Calculated properties

| Formula | System | Theory | Remark | net Rh atom uptake per ALD cycle at 100 °C [atoms/nm²] | net Rh atom uptake per ALD cycle at 200 °C [atoms/nm²] | net Rh atom uptake per ALD cycle at 300 °C [atoms/nm²] |
|---|---|---|---|---|---|---|
| Rh(acac)(cod)/NH<sub>3</sub> thermal ALD process for Rh on Rh(211) | doses: 10 Pa for 2 s then 100 Pa for 10 s, with 5 s purges, acac: acetylacetonate, cod: 1,5-cyclooctadiene | a mean-field microkinetic model on r²SCAN+rVV10//rev-vdW-DF2 (worse than guessing on published processes) | this model missed its lab check; every site acts as a step edge in the model; the precursor already loosens a ligand as it lands; the model has no sink for the precursor's carbon, so any that stays limits growth; the slab's lower magnetic state isn't used; no growth of Rh, with solid C favoured; that may be false, as this functional puts deposition too far uphill | 0.00 | 0.00 | 0.0060 |